{"formula": "GaAl4P5", "sg": "Imm2", "xc": "PBEsol", "lattice constant a [Å]": 3.865, "lattice constant b [Å]": 19.32, "lattice constant c [Å]": 5.463, "density [g/cm³]": 2.707, "mean distance to the nearest neighbour [Å]": 2.365, "shortest distance between two atoms [Å]": 2.361}